First-principles data

(101) face of alpha-cristobalite SiO₂ carrying 4.9 hydroxyls per square nanometre as single silanols, C atom (in C8H11O2Si; bonded to H and 2 C; one of 5 alike) of the adsorbed product of the step O-H* + SiPh(OMe)3 → O-SiPh(OMe)2* + MeOH, coverage 0.61 per nm² / PBEsol ΔSCF on r2SCAN+rVV10 geometries (remark: not checked against measurements; the product may have lower forms) / core-level C 1s binding-energy shift (relative to C bonded to H and 2 C in gaseous SiPh(OMe)3, 1.39 and 1.40 Å from its heavy neighbours) 0.30 eV
6-atom W cluster adsorbed on Si(111) whose top Si atoms each carry one CH₃, lowest form found, unreacted with the surface / HSE06+D3(BJ)//r2SCAN+rVV10 (remark: the same calculation in r2SCAN+rVV10 missed its lab check; rests on an intact structure that is metastable against reacting with the surface; the program warned about an electronic state) / binding energy per atom relative to isolated adatoms (positive = bound) 3.87 eV / reaction energy for dissociation into adsorbed fragments of 4 and 2 atoms 7.92 eV
beta-Ga₂O₃, Ag interstitial (Agᵢ), in the lowest form on its migration path / PBEsol (remark: not checked against measurements) / ΔV_rel (q = +1, EF = EV) 17.1 Å^3 / relaxation volume in charge state +1 with the Fermi level at the conduction band minimum 24.4 Å^3
polar o-ZrO₂ with 3.12% of the cations replaced by C, stress-free, one quasi-random Zr31CO64 cell, uniform polarization reversal through the tetragonal structure / r2SCAN+rVV10 / average anion displacement during polarization switching, measured against the cations 0.547 Å / Z* of an anion averaged over its travel -1.98 e
NH₂/C54-TiSi₂(131) adlayer (Si/Ti-terminated substrate, axes a < b < c), 1.11 nm² cell / r2SCAN+rVV10//rev-vdW-DF2 (remark: not checked against measurements; the surface itself rearranges; at best metastable in rev-vdW-DF2) / mean formation energy per adsorbate at 14.5 per nm², against NH₃(g) and H₂(g) -0.27 eV
Σ11 (332)[1-10] symmetric tilt grain boundary in diamond-cubic Ge / HSE06 (remark: not checked against measurements; may depend on the cell's size) / specific grain boundary energy 0.363 J m⁻²
interstitial Hf in amorphous TiN, relaxed from the largest voids, mean over sites / r2SCAN (remark: not checked against measurements; a learned potential made the glass; the glass settled further at some sites) / heat of solution relative to bulk Hf -0.86 eV
amorphous In-Ga-Zn-O (In:Ga:Zn = 1:1:2), In atom (bonded to 5 O and 1 H; to 5 O without the defect; 1.94 Å from the defect) at interstitial H (charge -1; as H on metal; nearest metals In at 1.8 Å, In at 2.0 Å, In at 2.9 Å, Zn at 3.0 Å and Zn at 3.0 Å) / r2SCAN (remark: not checked against measurements; a learned potential made the glass; usually not the lowest form at this charge; includes a lasting rearrangement of the glass; without the cell's charged background, about 0.2 eV higher per unit of positive charge; with the core hole its sign may differ) / initial-state contribution to the In 1s binding energy shift from the average over In atoms in the defect-free film -0.13 eV / In 1s binding energy shift without final-state effects, relative to the same atom in the absence of the defect -0.20 eV
amorphous Al₂O₃ on (-201) β-Ga₂O₃, O atom (bonded to 3 Ga at 1.83 to 1.95 Å; 6.0 Å into the β-Ga2O3 from the interface) in a stack / HSE06 (remark: one small model of the interface; the glass has partly ordered) / IAO partial charge on O in the ground state -0.77 e
CH₃CH₂OH(a) → CH₂CH₂OH(a) + H(a) on the Rh(111) surface with a preadsorbed chlorine density of 6.0 atoms/nm², 1.01 nm² cell / rev-vdW-DF2 (remark: not checked against measurements) / energy change of the surface reaction, each species adsorbed on its own 0.34 eV
OH-terminated amorphous HfO₂ (6.7 OH nm⁻²), reaction Ru(tmm)(CO)3 → Ru(tmm)(CO)2* + CO (Ru(tmm)(CO)3 = tricarbonyl(trimethylenemethane)ruthenium) at a full inhibitor layer of (dimethylamino)trimethylsilane (bound by SiMe3(NMe2) + H* → SiC3H9* + C2H7N; 2.5 per nm²), less one molecule per cell,, 1.19 nm² cell, gas at 10 Pa / transition-state theory on rev-vdW-DF2//r2SCAN+rVV10 (remark: not checked against measurements; an unconfirmed saddle; one patch of a glass that a learned potential made; the top may be a constrained point on the way into the layer; with estimated vibrations) / Arrhenius activation energy referenced to the adsorbed state at 250 °C 2.00 eV / log10 k_fwd (k_fwd in s⁻¹, adsorbed reactant) at 250 °C -6.0 / log10 of the back-reaction rate constant in s⁻¹ at 250 °C 7.0 / log10 of the reaction probability at 250 °C -18.3
amorphous In-Ga-Zn-O (In:Ga:Zn = 4:1:1), O atom (bonded to 4 In; 2.66 Å from the defect) at an O vacancy holding one H (charge +1; as H on metal; the missing O was bonded to 4 In; nearest metals In at 2.0 Å, In at 2.1 Å, In at 2.2 Å, In at 2.8 Å and In at 3.7 Å) / r2SCAN (remark: not checked against measurements; a learned potential made the glass; without the cell's charged background, about 0.2 eV higher per unit of positive charge; with the core hole its sign may differ) / initial-state contribution to the O 1s binding energy shift from the average over O atoms in the defect-free film -0.19 eV / O 1s binding energy shift without final-state effects, relative to the same atom in the absence of the defect 0.27 eV
amorphous phase of GeS₂, reaction Ge-S + HF → Ge-F + H-S of one molecule with one Ge-S bond, at one 2.23 Å bond picked as typical, with the attacked Ge bonded to 4 S, and the leaving S to 2 Ge at an angle of 109° to the bond / r2SCAN on r2SCAN+rVV10 geometries (remark: barely checked against measurements; a learned potential made the glass; probably about 0.2 eV too low, to judge by coupled cluster on molecules) / ETS (vs. free gas + empty glass) 1.06 eV / ΔE‡ relative to the molecule's lowest minimum beside the bond 0.95 eV
a 3-atom In cluster on bare AlN(10-10), lowest form found, unreacted with the surface / r2SCAN+rVV10 (remark: this method missed its lab check) / binding energy per atom relative to isolated adatoms (positive = bound) 0.27 eV / energy required to detach a single atom from the cluster onto the bare surface as an isolated adatom 0.65 eV / energy released per atom on forming the adsorbed cluster from free gas-phase atoms (positive if exothermic) 2.47 eV
cubic AsB, W replacing B (W(B)), charge -1, W relaxed off the site, like an interstitial beside a vacancy / HSE06 (remark: rough, as its electronic state depends on the k-points; rough, as it relaxed to another structure than r2SCAN's; that move may be an artifact of one k-point) / distance r(W–As) for the 2nd to 3rd nearest of the As atoms adjacent to W or to its site before relaxation 2.48 Å / longitudinal force constant between W and each of the 2nd to 3rd nearest As atoms neighboring it or its starting site 8.8 eV/Å² / length of the 4th to 5th shortest W···As contacts among As atoms neighboring W or its site before relaxation 2.53 Å / W–As bond-stretching force constant (4th to 5th closest As atoms among the neighbours of W and of its original site) 9.1 eV/Å² / W–As distance (6th nearest As among the neighbors of W and of its original site) 2.56 Å / W–As bond-stretching force constant (6th closest As atom among the neighbours of W and of its original site) 9.3 eV/Å²
α-Al₂O₃ [R-3c, No. 167], Cd replacing Al (Cd(Al)), in its lowest form at each charge / HSE06 (remark: not checked against measurements) / (-1/0) CTL above the VBM 1.31 eV / d(ET − EV)/dp, 0/-1 level 9 meV/GPa / pressure derivative of the (0/-1) level depth below the conduction-band minimum 43 meV/GPa
zinc blende Al0.75Sc0.25N with P on 8.33% of the anion sites, stress-free, one quasi-random Al36Sc12P4N44 cell / r2SCAN+rVV10 (remark: not checked against measurements) / lattice parameter a 4.572 Å
Ga–Ge pair (neutral atoms, isolated), lowest electronic state found, relative to the separate atoms / scalar-relativistic MP2 (remark: not checked against measurements) / interatomic potential energy U(r) at r = 2.2 Å -2.092 eV
a-Ga-Zn-O (cation ratio Ga:Zn = 2:1), Ga atom (bonded to 4 O at 1.78 to 1.88 Å), defect-free, quenched sample 1 / r2SCAN (remark: such values missed their lab check; a learned potential made the glass) / ⁷¹Ga quadrupolar coupling constant C_Q -18.4 MHz / electric-field-gradient (EFG) asymmetry η 0.85
HNEt2 adsorbed on bare NiSi(010), in the setting Pnma, whose b is the shortest axis, coverage 0.89 per nm², intact / r2SCAN+rVV10 (remark: the thin slab distorts; the surface is metastable, as it has a lower form) / net Bader charge of the adsorbate -0.07 e / work function change upon adsorption -1.21 eV
dissociation of adsorbed RhHCl₂ into adsorbed RhCl₂ and H on the Al/Rh-terminated RhAl(110) surface / harmonic transition-state theory on optB88-vdW//rev-vdW-DF2 (remark: the same calculation in rev-vdW-DF2 missed its lab check on barriers) / log₁₀ of the forward rate constant kf (s⁻¹) at 200 °C 10.0 / log₁₀ of the forward rate constant kf (s⁻¹) at 300 °C 10.6 / log₁₀ of the forward rate constant kf (s⁻¹) at 400 °C 10.9 / 300 °C reverse rate constant per site at unit coverages, log10(k/s⁻¹) 8.2
W(110) (clean surface), reaction SiMe3Cl → SiC3H9* + Cl* (SiMe3Cl = chlorotrimethylsilane), 1.13 nm² cell / optB88-vdW//r2SCAN+rVV10 (remark: r2SCAN+rVV10 missed its lab check on barriers) / reaction barrier from the adsorbed state 0.57 eV / energy of the transition state with respect to the separated reactants -0.16 eV
aqueous cleavage of the Si-O bond of Si(OH)-O at a corner of the cage Si4O6, whose other corners bear H (a cluster model of SiO2) by F⁻, 3 further explicit waters, etchant at 1 mol/L, associative path / PBE0-D3(BJ)/SMD//B3LYP-D4 (remark: this method missed its lab check) / G_rel of the reactant complex (RC) at 25 °C, with the infinitely separated reactants set to zero 8.4 kJ mol⁻¹ / ΔG_TS1 relative to the sum of the isolated reactants (Si–F bond making, T = 25 °C) 38.1 kJ mol⁻¹ / ΔG(INT) vs. separated reactants (adduct, 25 °C) 3.3 kJ mol⁻¹ / Gibbs free energy of TS2 (Si–O bond cleavage) relative to the separated reactants at 25 °C 8.2 kJ mol⁻¹ / Gibbs energy ΔG of the post-reactive complex relative to the reactants at infinite separation (25 °C) -54.8 kJ mol⁻¹
Ru(0001) (clean surface), HfCl4 adsorbed on a full inhibitor layer of pivalic acid (bound by tBuCOOH → C5H9O2* + ½ H2; 3.8 per nm²), 1.57 nm² cell / transition-state theory on r2SCAN+rVV10 (remark: not checked against measurements; with estimated vibrations) / Arrhenius activation energy for molecular desorption (250 °C) 0.46 eV / log10 of the frequency factor for molecular desorption in s⁻¹ at 250 °C 16.5 / log10 k_des (k_des in s⁻¹) for desorption of the intact molecule at 150 °C 10.9 / log10 k_des (k_des in s⁻¹) for desorption of the intact molecule at 250 °C 12.0 / log10 k_des (k_des in s⁻¹) for desorption of the intact molecule at 350 °C 12.7
CHCHCHCHCCHO* dissociation to CCHCHCHCCHO* + H* at the (211) surface of iridium / harmonic transition-state theory on r2SCAN+rVV10//rev-vdW-DF2 (remark: the same calculation in rev-vdW-DF2 missed its lab check on barriers) / log₁₀ of the forward rate constant kf (s⁻¹) at 200 °C 3.7 / log₁₀ of the forward rate constant kf (s⁻¹) at 300 °C 5.4 / log₁₀ of the forward rate constant kf (s⁻¹) at 400 °C 6.7 / 300 °C reverse rate constant per site at unit coverages, log10(k/s⁻¹) 4.1
amorphous Si3N4 with 4.3 NH2 and 4.3 NH per nm², reaction N-H* + APTES → N-Si(OEt)2(C3H8N)* + EtOH (APTES = (3-aminopropyl)triethoxysilane), 1.16 nm² cell / rev-vdW-DF2//r2SCAN+rVV10 (remark: r2SCAN+rVV10 missed its lab check on barriers; a higher saddle may lie on the way; crowded by its periodic images; its edge-sharing tetrahedra may be unusually reactive; one patch of a glass that a learned potential made; the slab has a lower form) / reaction barrier from the adsorbed state 1.45 eV
SnH₂Br₂ → SnH₂Br + Br (gas phase) / r2SCAN-D4//ωB97X-D3(BJ) (remark: not checked against measurements) / bond dissociation energy at 0 K 3.29 eV
Cu [Fm-3m], in shear on (110) along [001], other stresses relaxed / RPBE (remark: past the first instability in r2SCAN) / τ_true(γ = 21%) 12.0 GPa / τ_true(γ = 24.5%) 12.9 GPa / τ_true(γ = 26.8%) 13.0 GPa / τ_true(γ = 28%) 13.0 GPa / τ_true(γ = 29.8%) 12.7 GPa / τ_true(γ = 31.5%) 12.3 GPa
(0001) surface of LaF₃, reaction La* + 3 F* + 3 HCl(g) → La vacancy + LaCl3(g) + 3 HF(g) at a top La atom (originally bonded to 9 F), 1.33 nm² cell / HSE06-D3(BJ)//r2SCAN+rVV10 (remark: r2SCAN+rVV10 missed its lab check on which materials etch) / overall energy of reaction per atom etched 5.82 eV
Sc_Al–O_N complex at the 180° domain wall lying in the (10-10) plane of wurtzite AlN, the zigzag inversion boundary IDB*, charge +1, defect at (0.333, 0.667, 0) and (0.333, 0.667, 0.5) of the non-polar parent's cell, one defect per 93 Å² of wall / HSE06 on r2SCAN+rVV10 geometries (remark: not checked against measurements; uncorrected for its images' field, which can attract the wall) / Eb to the domain wall (positive if attractive) 0.148 eV / abs(E_domain 1 − E_domain 2) of the defect 0.284 eV
InGaZnO₄ (amorphous), O atom (of a hydroxyl; neighbours Ga at 2.02 Å (which has 5 O), In at 2.28 Å (6 O), In at 2.33 Å (5 O); H at 0.983 Å; 0.98 Å from the defect) at interstitial H (charge +1; as a hydroxyl; nearest metals In at 2.5 Å, In at 2.7 Å, In at 2.7 Å, Ga at 2.7 Å and Ga at 2.8 Å) / r2SCAN (remark: such values missed their lab check; a learned potential made the glass) / ¹⁷O quadrupole coupling constant (C_Q) -5.03 MHz / electric-field-gradient (EFG) asymmetry η 0.52
gaseous Cu(OMe)2, name: dimethoxocopper / r2SCAN-D4//ωB97X-D3(BJ) (remark: not checked against measurements; a ground state's spin is unsure) / adiabatic ionisation energy 8.58 eV